DFT results

According to PBEsol, TiTaSiGe in Pmmm (+2.25% biaxial strain in the (001) plane) has a largest Ta–ligand distance in the first coordination shell of 2.974 Å and an ε_⊥ (normal to the (001) plane) of -2.115 %.

According to PBE, TaNbO5 in No. 6 (biaxially strained by -1.2% in the (010) plane) has a largest Ta–ligand distance in the first coordination shell of 2.173 Å and an ε_⊥ (normal to the (010) plane) of 0.196 %.